DFT (r2SCAN) gives a vacancy of Al in alpha-Al2O3 [R-3c] (net spin 2 μB at charge -1 and 1 μB at charge -2, in a metastable form at charge -1) (remark: less sure for a partly filled level) a generalised configuration coordinate offset ΔQ between the -1 and -2 charge states of 0.94 amu^½ Å and a largest single-atom relaxation between charge states -1 and -2 of 0.09 Å.
HSE06 on r²SCAN geometries gives an O atom (bonded to 3 In and 1 Zn; 3.17 Å from the defect) at an O vacancy holding one H (charge +1; as H on metal; the missing O was bonded to 4 In; nearest metals In at 2.1 Å, In at 2.3 Å, In at 2.3 Å, In at 2.5 Å and Ga at 3.5 Å) in amorphous In-Ga-Zn-O (In:Ga:Zn = 3:1:2) (remark: such values missed their lab check; a learned potential made the glass) a nuclear quadrupole coupling constant C_Q of ¹⁷O of -2.02 MHz.
r²SCAN+rVV10 gives the reaction C6H13* + H2 → C6H14 + H* at a full inhibitor layer of hexanethiol (bound by HexSH → C6H13* + S* + ½ H2; 2.6 per nm²) on Mo (110), bare (1.54 nm² cell) (remark: this method missed its lab check on layers' densities and losses) an activation barrier relative to the adsorbed state of 0.17 eV, a saddle-point energy relative to the isolated reactants of 0.11 eV, a largest barrier from a minimum on the path itself of 1.15 eV, a reaction energy with the products still adsorbed, referenced to the separated reactants of -0.81 eV, a net reaction energy with reactants and products at infinite separation of -0.15 eV and a product desorption energy of 0.66 eV.
binary-encounter-Bethe (BEB) theory on Hartree-Fock orbitals with an ωB97M-V threshold predicts that gaseous B(OMe) (name: methoxoboron) (remark: not checked against measurements) has a total ionization cross section at an incident electron energy of 70 eV of 5.91 Å², a total ionization cross section at an incident electron energy of 100 eV of 5.83 Å², a total ionization cross section at an incident electron energy of 200 eV of 4.72 Å², a total ionization cross section at an incident electron energy of 500 eV of 2.82 Å² and a total ionization cross section at an incident electron energy of 1000 eV of 1.72 Å².
transition-state theory on optB88-vdW//r²SCAN+rVV10 gives tetrakis(dimethylamido)titanium adsorbed on a full inhibitor layer of bis(dimethylamino)dimethylsilane (bound by SiMe2(NMe2)2 → SiC6H17N2* + ½ H2; 1.9 per nm²) on bare Ru(0001) (1.57 nm² cell, gas at 10 Pa) (remark: not checked against measurements; with estimated vibrations) a base-10 logarithm of the equilibrium fractional coverage of the intact adsorbate at 250 °C, without reactions of -7.7.
ωB97M-V with measured sublimation enthalpies predicts that the reaction Rh(CH2CHCH2)3(g) + 51/4 O2(g) → Rh(s) + 9 CO2(g) + 15/2 H2O(g) (remark: this method missed its lab check) has an enthalpy of reaction at 298 K of -57.28 eV.
r²SCAN+rVV10 predicts that antipolar orthorhombic (Pbca) HfO2 with Y on 3.12% of the cation sites, Gd on 3.12% of the cation sites and compensating vacancies on 1.56% of the O sites (stress-free, one quasi-random Hf30YGdO63 cell) (remark: not checked against measurements) has a relative energy with respect to the ferroelectric Pca2_1 phase of -14.3 meV per formula unit.
r²SCAN ΔSCF on r²SCAN+rVV10 geometries predicts that an N atom (bonded to 3 C, and to Ti of the surface) of intact adsorbed NEt3 on bare TiN(100) surface (coverage 0.86 per nm²) (remark: not checked against measurements; the hole is probably overscreened in this small cell) has a core-level N 1s binding-energy shift (relative to N bonded to 3 C in gaseous NEt3, after adding the adsorbate-free surface's work function) of -0.44 eV and a final-state (screening) part of the N 1s shift (relative to N bonded to 3 C in gaseous NEt3, after adding the adsorbate-free surface's work function) of -1.90 eV.
optB88-vdW//rev-vdW-DF2 gives the reaction Al(N(CH3)2)Cl* → AlCl* + N(CH3)2* on Al-terminated RuAl(100) (remark: the same calculation in rev-vdW-DF2 missed its lab check) an energy barrier for the surface reaction from the adsorbed initial state of 1.06 eV.
RPBE on rescaled r²SCAN geometries gives a free-standing 0.42 nm diameter [111] nanowire of PtAl [P213] (8 atoms per repeat, as Al4Pt4) (remark: partly reconstructed from the ideal cut) a Fermi-level density of states D(EF) after broadening (EF lying in the energy gap) of 0.0012 states/(eV atom).
ωB97M-V//ωB97X-D3(BJ) predicts that the product complex of the gas-phase reaction Zr(N(CH3)2)4 + Si(OH)(NH2)3 → Zr(OSi(NH2)3)(N(CH3)2)3 + HN(CH3)2 (singlet; second reactant: a molecular model of a silanol on nitride; surface modeled: silicon nitride) (remark: not checked against measurements) has a H(298 K) − ΣH(free reactants, 298 K) of -167.8 kJ mol⁻¹.
hybrid DFT (HSE06) predicts that a carbon-on-silicon substitution (CSi) in α-quartz SiO2 (charge +1, spin 1/2, about C1 symmetry, nucleus: Si with 4 O at 1.61 to 1.62 Å, 4.15 Å from the atom with the most spin) (remark: the isotropic part lacks core polarization) has an eigenvalue of A(²⁹Si) closest to zero of -0.45 MHz, an intermediate-magnitude principal value of the ²⁹Si hyperfine tensor of -0.46 MHz and a ²⁹Si principal hyperfine coupling constant of largest magnitude of -1.50 MHz.
r²SCAN+rVV10 predicts that rutile TiO2 with 1 Ti replaced by Al and 1 interstitial hydrogen in a supercell of 8 formula units (lowest arrangement found, (001) film at +2% biaxial strain, space group P1, the ideal rutile cell's axes a ≤ b) (remark: this method missed its lab check; r2SCAN+rVV10 missed a lab check of how strain shifts anatase's soft mode; undoped rutile TiO2 comes out much too soft) has a wavenumber of the soft transverse optical phonon polarised along a of 46 cm^-1, a soft phonon frequency for polarization along b of 105 cm^-1, a frequency of the soft mode polarized along c of 98 cm^-1, a fractional soft-mode contribution to ε_ion along a of 0.21, a b-axis soft-mode contribution normalized to the b-axis ionic dielectric constant of 0.20 and a soft-mode dielectric strength normalised to the sum over all polar phonons (E ∥ c) of 0.49.
transition-state theory on r²SCAN+rVV10 (no better than guessing on published processes) gives the initial uptake of tricarbonyl(trimethylenemethane)ruthenium after the inhibitor aniline (100 Pa; a layer with a one-molecule gap in each cell wherever it stays) on bare Ru(0001) versus amorphous SiO2 with 4.1 F per nm² (precursor at 10 Pa) (remark: this method missed its lab check on sticking probabilities; first steps on ideal surfaces, not a film's selectivity; one patch of a glass that a learned potential made; the slab has a lower form; this approach missed its lab check on selectivity; uptake on Ru(0001) may be too high; uptake on fluorinated SiO2 may be too low) a log10 of the uptake rate on Ru(0001) over that on fluorinated SiO2 (150 °C) of 21.4, a log10 of the uptake rate on Ru(0001) over that on fluorinated SiO2 (250 °C) of 18.0 and a log10 of the uptake rate on Ru(0001) over that on fluorinated SiO2 (350 °C) of 15.7.
DFT (r2SCAN) predicts that an O vacancy holding one H in amorphous In-Zn oxide (In:Zn = 5:1) (remark: a learned potential made the glass; not checked against measurements; only 10 of 21 sites gave a value; in r2SCAN it would probably ionise first at most sites) has a σ(Ea,min) over sites for a single metal-to-metal H hop, q = +1 of 0.60 eV.
DD-r²SCAN predicts that a complex of hydrogen at an interstitial site and a scandium-site vacancy (H_i–V_Sc) in bixbyite Sc2O3 (in its lowest form at each charge) (remark: the pair may not be bound; not checked against measurements) has a lowest eigenvalue of the elastic dipole tensor in charge state -4, with the Fermi level at the VBM (positive for lattice expansion) of 16.6 eV, a middle eigenvalue of the elastic dipole tensor, charge state -4, EF at the valence band maximum (positive for lattice expansion) of 16.6 eV and a maximum eigenvalue of the elastic dipole tensor Pij for q = -4 and EF = E_VBM (positive = expansive) of 23.8 eV.
r²SCAN-D4/SMD//B3LYP-D4 predicts that the aqueous cleavage of the Si-Si bond of SiH3-SiH3 (a cluster model of silicon) by water (helped by NH3) (3 further explicit waters, etchant at 1 mol/L, associative path) (remark: this method missed its lab check) has a complexation free energy at 25 °C (reactant complex minus separated reactants) of 28.9 kJ mol⁻¹, a relative Gibbs energy of TS1 (Si-O bond forming and H transfer, 25 °C, separated reactants taken as zero) of 68.7 kJ mol⁻¹, a free-energy difference at 25 °C (first intermediate, an adduct, minus separated reactants) of 64.1 kJ mol⁻¹, a G(TS2) − G(separated reactants) for the Si–Si bond-breaking step at 25 °C of 83.0 kJ mol⁻¹, a relative Gibbs energy ΔG of INT2 (bond cleaved, incoming group bound to the central atom, 25 °C, separated reactants as zero) of 59.0 kJ mol⁻¹ and a free energy of the H-transfer transition state TS3 relative to the isolated reactants at 25 °C of 52.5 kJ mol⁻¹.
ωB97M(2) with measured sublimation enthalpies and rev-vdW-DF2's formation energy of the solid gives the reaction 31 NiCp(NO)(g) + 6 Si2Cl6(g) + 67/2 H2(g) → Ni31Si12(s) + 31 CpH(g) + 31 NO(g) + 36 HCl(g) (remark: the same calculation in ωB97M-V missed its lab check) an enthalpy of reaction at 298 K of 43.67 eV.
r²SCAN+rVV10//rev-vdW-DF2 predicts that Al(Me-amd) adsorbed on Al/Rh-terminated RhAl(110) (Me-amd: N,N'-dimethylacetamidinate) (remark: the same calculation in rev-vdW-DF2 missed its lab check) has a formation energy relative to Al(s), CH4(g), NH3(g) and H2(g) of 2.03 eV.
HSE06//r²SCAN+rVV10 predicts that rearranged bare monoclinic HfO2(001) after adsorption of 5.7 HF/nm² (1.05 nm² cell) (remark: a rebuilt layer, which a real surface needn't reach) has a shift of the vacuum level from the unmodified surface, relative to the potential deep in the slab of -0.34 eV.
RPBE//r²SCAN+rVV10 predicts that the reaction imidazole → N2C3H3* + H* (by N-H scission) on Cu (111), bare (0.88 nm² cell) (remark: not checked against measurements) has an E(adsorbed products) − E(separated reactants), with the surface annealed of 1.17 eV.
r²SCAN+rVV10 gives wurtzite Al0.75Sc0.25N with Ga on 16.7% of the cation sites ((0001) film at -3% biaxial strain, one quasi-random Al28Sc12Ga8N48 cell) a mean net Bader charge of Al of 2.50 e, a mean net Bader charge of Ga of 1.65 e, a mean net Bader charge of Sc of 1.87 e and a mean net Bader charge of N of -2.20 e.
DFT (r2SCAN) predicts that an In atom (bonded to 5 O; 3.76 Å from the defect) at interstitial H (charge -1; as H on metal; nearest metals In at 1.8 Å, In at 2.3 Å, In at 2.4 Å, Zn at 2.7 Å and In at 3.4 Å) in amorphous In-Ga-Zn-O (In:Ga:Zn = 5:1:3) (remark: such values missed their lab check, which had only other elements; a learned potential made the glass; usually not the lowest form at this charge; includes a lasting rearrangement of the glass; the sign means little, as η is near 1) has a C_Q(¹¹⁵In) of -245 MHz and an asymmetry ηQ of the quadrupole coupling tensor of 1.
r²SCAN+rVV10 predicts that P21/c HfO2 co-doped with 12.5% La and 6.25% Ce on the cation sublattice, charge-compensated by vacancies on 3.12% of O sites (stress-free, one quasi-random Hf26La4Ce2O62 cell) (remark: not checked against measurements) has a tr(ε∞)/3 of 4.69.
r²SCAN on r²SCAN+rVV10 geometries gives an N atom (bonded to 2 C, and to Ir of the surface) of intact adsorbed pyridine on bare (111)-oriented iridium surface (coverage 0.98 per nm²) a ground-state Bader charge of N of -1.12 e, a N Bader charge (core-hole state, incl. hole charge) of -1.16 e and a number of electrons gained by the adsorbate on core-hole formation from Bader analysis, which overestimates the charge transfer of 0.83.
DFT (PBEsol) predicts that the Σ21 (111) twist grain boundary in fcc Au (remark: not checked against measurements) has a work of separation per unit area of 1.80 J/m².
r²SCAN on r²SCAN+rVV10 geometries predicts that a C atom (bonded to 3 H and Pt; C-Pt 2.11 Å) of intact adsorbed Pt(MeCp)Me3 on bare NiSi(010), in the setting Pnma, whose b is the shortest axis (coverage 0.89 per nm²) (remark: the thin slab distorts; the surface is metastable, as it has a lower form; partly dissociated, with a bond stretched by over 18%; at best metastable, as a reacted form is lower) has a ground-state Bader charge of C of -0.10 e.
ωB97M(2)//PBE0-D3(BJ) gives the gas-phase reaction SiMe3(CH2Ph) → SiMe3 + CH2Ph a bond dissociation enthalpy at 298 K of 344.2 kJ mol⁻¹.
ωB97X-D3(BJ) predicts that gaseous SOI2⁺ (doublet, rearranged, cation of: diiodooxosulfur) has a harm. freq. (mode 1/6, ascending) of 138 cm^-1, a harm. freq. (mode 2/6, ascending) of 164 cm^-1, a harm. freq. (mode 3/6, ascending) of 251 cm^-1, a harm. freq. (mode 4/6, ascending) of 329 cm^-1, a harm. freq. (mode 5/6, ascending) of 402 cm^-1 and a harm. freq. (mode 6/6, ascending) of 1340 cm^-1.
transition-state theory on HSE06-D3(BJ)//r²SCAN+rVV10 predicts that the reaction SiH3CH3(g) → SiH2CH3* + H* (dissociative adsorption; SiH2CH3 goes to the C atom and H to the Si atom) at an atom of a step's edge and the lower terrace's nearest (bare Si and bare C) on stepped (000-1) surface of 4H-SiC (bilayer step height), all other surface sites capped by H (2.62 nm² cell) (remark: r2SCAN+rVV10 missed its lab check on barriers; a barrierless path may exist; a lower path may exist; the saddle may be that of another motion) has a log10 r (r in s⁻¹ per free site), from the gas phase at 1 Torr and 1350 °C of 4.3 and a log10 r (r in s⁻¹ per free site), from the gas phase at 1 Torr and 1600 °C of 4.1.
hybrid DFT (HSE06) predicts that an O vacancy with 2 added H atoms near the amorphous Al2O3/bixbyite In2O3(001) interface (0.1 Å into the amorphous Al2O3 from interface 1) (remark: one site in one model; one charge is only metastable; the passivant doesn't stay bonded at the defect; the defect moves or rebonds away from this site; includes a wider rearrangement of the stack; an unsure charge correction; its depth differs with its charge; this method missed its lab check) has a +4/+2 transition level above the VBM of bixbyite In2O3 of 2.95 eV.
CCSD(T) with measured sublimation enthalpies and rev-vdW-DF2's formation energy of the solid predicts that the reaction 13/3 AlH3(N(CH3)3)(g) + TiI4(g) → Al3Ti(s) + 4/3 AlI3(g) + 13/3 N(CH3)3(g) + 13/2 H2(g) has an enthalpy of reaction at 298 K of -0.86 eV.